crystal  space group  case  theory  net magnetization [μB/atom]
Fe4Pt2Pd2Ni  No. 12  (100) facet, 16.1 Å thick layer  r²SCAN  1.65
PtNiF2  No. 166  (11-20) facet, 8.4 Å thick layer  PBEsol  0.60